First-principles data

| Formula | Functional | Result |
|---|---|---|
| hexagonal WSe₂(0001)/cubic Li₂O(111) stack | r2SCAN+rVV10 with HSE06 band edges | valence band step from Li₂O to WSe₂ 0.502 eV; conduction band step from Li₂O to WSe₂ -4.75 eV |
| orthorhombic Ag₂BaSnS₄(010)/hexagonal BaAgP(0001) stack | r2SCAN+rVV10 with HSE06 band edges | valence band step from BaAgP to Ag₂BaSnS₄ -1.24 eV; conduction band step from BaAgP to Ag₂BaSnS₄ -0.650 eV |
| tetragonal CsN₃(110)/tetragonal BaTiO₃(210) stack | r2SCAN+rVV10 with HSE06 band edges | valence band step from BaTiO₃ to CsN₃ -1.04 eV; conduction band step from BaTiO₃ to CsN₃ 1.08 eV |
| orthorhombic SnS(100)/cubic PtAs₂(110) stack | r2SCAN+rVV10 with HSE06 band edges | valence band step from PtAs₂ to SnS 0.0152 eV |